Simulation summary

## the reaction Ru(C2H5)Cp(CO)2* → RuCp(CO)2* + C2H5* on Ru(10-15) precovered with 8.9 NH per nm², 1.69 nm² cell
r²SCAN+rVV10//rev-vdW-DF2 results
remark: the same calculation in rev-vdW-DF2 missed its lab check on clean surfaces' barriers; it binds differently on the clean surface
energy of the transition state less that on the clean surface, both relative to the gas: 2.53 eV

## the reaction AlCl* → Al* + Cl* on Al/Rh-terminated RhAl(110) precovered with 8.9 O per nm², 1.01 nm² cell
optB88-vdW//rev-vdW-DF2 results
remark: the same calculation in rev-vdW-DF2 missed its lab check on clean surfaces' barriers; the saddle has no imaginary mode on a rigid slab; the surface itself rearranges; the layer rearranges into a higher form than its reference, and a lower one may exist; may include a further rebuilding of the surface
energy of the transition state less that on the clean surface, both relative to the gas: -0.93 eV

## reaction Sc(Cp)* → Sc(cyclo[CCHCHCHCH])* + H* on Al/Sc-terminated Al3Sc(111) precovered with 6.9 Sc per nm², 1.16 nm² cell
rev-vdW-DF2 results
remark: this method missed its lab check on clean surfaces' barriers
energy of the transition state less that on the clean surface, both relative to the gas: -1.53 eV

## AlH3(N(CH3)3)(a) → AlH3(a) + N(CH3)3(a) over Rh (111) at an Al precoverage of 11.9 per nm², 1.01 nm² cell
rev-vdW-DF2 results
remark: this method missed its lab check on clean surfaces' barriers; the barrier may be too high, as the path starts above the reactants' lowest state; the saddle has no imaginary mode on a rigid slab; the surface itself rearranges; the layer rearranges into a higher form than its reference, and a lower one may exist; the search may have missed a lower arrangement of the layer; the clean surface was searched harder than the layer; the saddle is mainly another motion than the bond's breaking; further bonds break past the saddle
energy of the transition state less that on the clean surface, both relative to the gas: 1.33 eV

## H transfer to the surface (SiH3N(CH3)2* → SiH2N(CH3)2* + H*) on the Si-terminated (112) slab of tetragonal WSi2 with a preadsorbed F layer of 14.5 atoms nm⁻², 1.24 nm² cell
r²SCAN+rVV10//rev-vdW-DF2 results
remark: the same calculation in rev-vdW-DF2 missed its lab check on clean surfaces' barriers; the layer has a lower arrangement that the search missed; the surface itself rearranges; the layer rearranges into a higher form than its reference, and a lower one may exist; may include a further rebuilding of the surface; it binds differently on the clean surface
energy of the transition state less that on the clean surface, both relative to the gas: 0.95 eV

## elementary step Si2Cl6* → SiCl2SiCl3* + Cl* on the Si-terminated (111) surface of NiSi2 at a preadsorbed Si coverage of 15.6 nm⁻², 1.15 nm² cell
rev-vdW-DF2 results
remark: this method missed its lab check on clean surfaces' barriers; it binds differently on the clean surface
energy of the transition state less that on the clean surface, both relative to the gas: -0.02 eV

## Ni(CO)4* → Ni(CO)3* + CO* on the (110) face of NiAl, Al/Ni-terminated, with 3.2 CH3 nm⁻² preadsorbed, 0.94 nm² cell
RPBE//rev-vdW-DF2 results
remark: the clean surface was searched harder than the layer; the clean surface's value is doubtful
energy of the transition state less that on the clean surface, both relative to the gas: 0.21 eV

## reaction SiH3CH3* → CH3* + SiH3* on Si-terminated MnP-type RhSi(011) (axes b < a < c) precovered with 4.4 CH2CHCH2 per nm², 1.58 nm² cell
RPBE//rev-vdW-DF2 results
remark: the barrier may be too high, as the path starts above the reactants' lowest state; the layer rearranges into a higher form than its reference, and a lower one may exist; it binds differently on the clean surface
energy of the transition state less that on the clean surface, both relative to the gas: 3.95 eV

## reaction Ni(iPr-amd)2* → Ni(CH3CH(CH3)NC(CH2)NCH(CH3)CH3)(iPr-amd)* + H* on Ni/Si-terminated NiSi(111) precovered with 0.6 iPr-amd per nm², 1.54 nm² cell, iPr-amd: N,N'-diisopropylacetamidinate
rev-vdW-DF2 results
remark: this method missed its lab check on clean surfaces' barriers; the clean surface was searched harder than the layer; it binds differently on the clean surface
energy of the transition state less that on the clean surface, both relative to the gas: 1.52 eV

## (CH3)2NNH2* decomposition to CH3N(CH2)NH2* + H* over Ir(111) in the presence of coadsorbed ethylcyclopentadienyl (EtCp) at 1.9 nm⁻², 1.61 nm² cell
r²SCAN+rVV10//rev-vdW-DF2 results
remark: the same calculation in rev-vdW-DF2 missed its lab check on clean surfaces' barriers; the clean surface's cell may differ in width
energy of the transition state less that on the clean surface, both relative to the gas: 0.67 eV

## reaction MoH2Cp2* → MoH2(Cp)* + (Cp)* on Mo(110) precovered with 1.7 (Cp) per nm², 1.75 nm² cell
RPBE//rev-vdW-DF2 results
remark: the clean surface was searched harder than the layer
energy of the transition state less that on the clean surface, both relative to the gas: 1.06 eV

## Al(CH3)3* → Al(CH3)2* + CH3* on Al-terminated θ-CuAl2(001) with 6.8 preadsorbed I atoms per nm², 1.46 nm² cell
r²SCAN+rVV10//rev-vdW-DF2 results
remark: the same calculation in rev-vdW-DF2 missed its lab check on clean surfaces' barriers; the surface itself rearranges; the layer rearranges into a higher form than its reference, and a lower one may exist; only an estimate, as no saddle converged; it binds differently on the clean surface
energy of the transition state less that on the clean surface, both relative to the gas: 1.37 eV

## elementary step Al(CH3)2Cl* → Al(CH3)2* + Cl* on the Al-terminated (110) surface of Al3Ti at a preadsorbed Al coverage of 17.1 nm⁻², 1.4 nm² cell
r²SCAN+rVV10//rev-vdW-DF2 results
remark: the same calculation in rev-vdW-DF2 missed its lab check on clean surfaces' barriers; the clean surface's value is doubtful
energy of the transition state less that on the clean surface, both relative to the gas: 0.64 eV

## the reaction H2* → 2 H* on Si-terminated CoSi2(111) precovered with 10.8 H per nm², 1.12 nm² cell
RPBE//rev-vdW-DF2 results
remark: the clean surface's value is doubtful; it binds differently on the clean surface
energy of the transition state less that on the clean surface, both relative to the gas: 0.39 eV

## dissociation of adsorbed C2H2 into 2 adsorbed CH on the Si-terminated Mo3Si(110) surface precovered with 11.8 N per nm², 1.35 nm² cell
r²SCAN+rVV10//rev-vdW-DF2 results
remark: the same calculation in rev-vdW-DF2 missed its lab check on clean surfaces' barriers; the layer has a lower arrangement that the search missed; the surface itself rearranges; the layer rearranges into a lower form than its reference; may include a further rebuilding of the surface
energy of the transition state less that on the clean surface, both relative to the gas: -0.05 eV

## reaction Ni(CH2CHCH2)2* → Ni(CH2CHCH2)(CH2CHCH)* + H* on Ni-terminated δ-Ni2Si(100) (axes b < a < c) precovered with 6.7 CH3 per nm², 1.05 nm² cell
RPBE//rev-vdW-DF2 results
remark: the surface itself rearranges; the layer rearranges into a higher form than its reference, and a lower one may exist; getting through the layer probably has a higher barrier; it binds differently on the clean surface
energy of the transition state less that on the clean surface, both relative to the gas: 3.10 eV

## cleavage of Si3H8* into SiH3SiHSiH3* and H* on CoSi(100) with Co/Si termination and 1.9 preadsorbed EtCp per nm², 1.56 nm² cell
RPBE//rev-vdW-DF2 results
remark: the barrier may be too high, as the path starts above the reactants' lowest state; the clean surface's cell may differ in width; the clean surface's value is doubtful
energy of the transition state less that on the clean surface, both relative to the gas: 1.14 eV

## the reaction Ru(Me-amd)2(CO)2* → Ru(CH3NC(CH3)NCH2)(Me-amd)(CO)2* + H* on Al-terminated RuAl(100) precovered with 14.9 Al per nm², 1.61 nm² cell, Me-amd: N,N'-dimethylacetamidinate
rev-vdW-DF2 results
remark: this method missed its lab check on clean surfaces' barriers; the surface itself rearranges; the layer is metastable; it binds differently on the clean surface
energy of the transition state less that on the clean surface, both relative to the gas: -0.10 eV

## SiHCl3(ads) → SiHCl2(ads) + Cl(ads) on NbSi2(10-12) (Si termination, F precoverage 11.7 nm⁻²), 1.53 nm² cell
RPBE//rev-vdW-DF2 results
remark: the layer has a lower arrangement that the search missed; the barrier may be too high, as the path starts above the reactants' lowest state; the surface itself rearranges; counts from the reactant's rearranged layer; the top may be too high, as its layer is in a higher form than the reactant's; may include a further rebuilding of the surface; the clean surface's value is doubtful
energy of the transition state less that on the clean surface, both relative to the gas: 1.76 eV

## cleavage of Si3H8* into SiH3SiH2SiH2* and H* on CsCl-structured RuSi(110) with Ru/Si termination and 7.2 preadsorbed Cl per nm², 0.97 nm² cell
optB88-vdW//rev-vdW-DF2 results
remark: the same calculation in rev-vdW-DF2 missed its lab check on clean surfaces' barriers; the barrier may be too high, as the path starts above the reactants' lowest state; the saddle has no imaginary mode on a rigid slab; the surface itself rearranges; the layer rearranges into a higher form than its reference, and a lower one may exist; the clean surface was searched harder than the layer; the saddle is mainly another motion than the bond's breaking
energy of the transition state less that on the clean surface, both relative to the gas: 1.81 eV

## reaction IrCl(CO)3* → IrCl(CO)2* + CO* on Si-terminated IrSi(011) (axes b < a < c) precovered with 19.1 Ir per nm², 1.57 nm² cell
RPBE//rev-vdW-DF2 results
remark: the clean surface's value is doubtful
energy of the transition state less that on the clean surface, both relative to the gas: -0.36 eV

## the reaction Pt(CH3)3(Cp)* → Pt(CH3)3* + (Cp)* on Si-terminated PtSi(011) (axes b < a < c) precovered with 3.8 CH3 per nm², 1.58 nm² cell
r²SCAN+rVV10//rev-vdW-DF2 results
remark: the same calculation in rev-vdW-DF2 missed its lab check on clean surfaces' barriers; the barrier may be too high, as the path starts above the reactants' lowest state; the saddle has no imaginary mode on a rigid slab; the clean surface's value is doubtful; it binds differently on the clean surface; further bonds break past the saddle
energy of the transition state less that on the clean surface, both relative to the gas: -0.23 eV

## the reaction MoOCl4* → MoOCl3* + Cl* on Si-terminated tetragonal MoSi2(112) precovered with 6.5 CH3 per nm², 1.24 nm² cell
rev-vdW-DF2 results
remark: this method missed its lab check on clean surfaces' barriers; the layer has a lower arrangement that the search missed; the barrier may be too high, as the path starts above the reactants' lowest state; the surface itself rearranges; the layer rearranges into a higher form than its reference, and a lower one may exist; may include a further rebuilding of the surface
energy of the transition state less that on the clean surface, both relative to the gas: 1.81 eV